Q: What does hybrid DFT (HSE06) give for the Ga–vacancy complex (Ga_Ge–V_O) in argutite (germanium dioxide) (charge 0, spin 1/2, about Cs symmetry, nucleus: O with 3 Ge at 1.87 to 1.93 Å, 1.93 Å from the atom with the most spin, mean of 2 alike) (remark: this charge is never the stable one)?
A: The a_iso(¹⁷O) is -73.1 MHz, the ¹⁷O dipolar hyperfine coupling T (A∥ = a_iso + 2T) is -7.82 MHz, the ¹⁷O NQCC is 7.91 MHz, the quadrupole asymmetry parameter is 0.10, the site spin magnetisation (Voronoi-cell integration) is 0.058 electrons and the spin-up minus spin-down s occupation in the atom's PAW sphere is 0.008 electrons.

Task: estimate the r2SCAN+rVV10 result for (Zn, Si)-codoped w-AlN with Zn on 16.7% and Si on 16.7% of cation sites ((0001) epitaxial film, -2% biaxial strain, alloy modeled by one Al32Zn8Si8N48 SQS, polarization reversal of 48 formula units along the lowest path found without constraints) (remark: not checked against measurements).
Answer: polarization reversal barrier 97.4 meV per formula unit

Task: estimate the RPBE//r2SCAN+rVV10 result for the reaction Ca(TMEDA)* + 2 F* → Ca vacancy + CaF2(TMEDA)(g) (TMEDA = tetramethylethylenediamine) at a top Ca atom (originally bonded to 7 F) on CaF2 (111) surface (1.52 nm² slab cell) (remark: not checked against measurements).
Answer: energy change on desorption of the etch product 3.12 eV

Q: What does harmonic transition-state theory on optB88-vdW//rev-vdW-DF2 give for the reaction Hdmap* → dmap* + H* on Al-terminated NiAl(100) (Hdmap: 1-dimethylamino-2-propanol, dmap: 1-dimethylamino-2-propoxide) (remark: the same calculation in rev-vdW-DF2 missed its lab check on barriers)?
A: The log10 k_fwd (s⁻¹) at 200 °C is 13.0, the log10 k_fwd (s⁻¹) at 300 °C is 13.1, the log10 k_fwd (s⁻¹) at 400 °C is 13.1, the log₁₀(k_−1/s⁻¹), reverse step, per site with θ = 1 for each reacting adsorbate, T = 300 °C is -2.9 and the log10 of the reaction probability per incident gas molecule at 300 °C is 0.0.

Task: estimate the DFT (PBEsol) result for the band of the O-H stretch of OH bonded to Hf and Zr (one mode per cell) at the reacting site after the step Zr-O-H* + HfCl4 → Zr-O-HfCl3* + HCl (earlier: ZrCl4 binds at O-H and loses Cl as HCl, then H2O replaces the grafted group's Cl with OH, releasing HCl (three times)) on Q³ α-cristobalite SiO2(101) surface (4.9 SiOH nm⁻²) (1.6 nm² per periodic cell) (remark: not checked against measurements; the product may have lower forms).
Answer: IR intensity per cell with the field normal to the surface 0.3 km/mol

Task: estimate the r2SCAN+rVV10 result for a Pd interstitial in rhombohedral bismuth selenide.
Answer: QTAIM charge of the Pd atom with the defect in the +1 charge state 0.22 e and QTAIM charge of the Pd atom with the defect in the 0 charge state -0.09 e

Task: estimate the ωB97M-V/SMD//B3LYP-D4 result for the hydrolysis of the Si–H bond of SiH2(OH)-H in water (direct reaction in pure water with no adduct, 3 more waters included explicitly, alternative to the lowest route found) (remark: this method missed its lab check).
Answer: Gibbs free energy barrier at 25 °C (largest rise from the reactants or any preceding minimum) 110.8 kJ mol⁻¹

Q: What does DFT (r2SCAN) give for a free-standing (001) slab, 1.08 nm thick, of tetragonal zirconium trialuminide (space group I4/mmm, #139) (D0_23, 7 layers, both faces aluminum-terminated, cutting plane 2.14 Å above the next aluminum/zirconium layer) (remark: this method missed its lab check on elements' work functions)?
A: The work function Φ is 4.33 eV.